substitutional Mn_Si at the coincidence-site interface of C54-structure TiSi$_{2}$(001) with wurtzite-structure AlN(000$\bar{1}$) terminated by N, lowest-energy site, 1 solute per 0.79 nm², 4:9 surface-cell match, 0.1° rotation, AlN strained 2.5% and 1.9%, a < b < c setting; r2SCAN (remark: an idealized interface, with no sites tried inside the AlN); r$_{min}$(Mn–Si) measured from the solute 2.53 Å; r$_{min}$(Mn–Ti) measured from the solute 2.75 Å; Bader charge on the Mn solute atom 0.46 e; Hirshfeld magnetic moment of the Mn solute 3.44 Bohr magnetons; volume of the Voronoi polyhedron around the Mn solute 15.9 Å3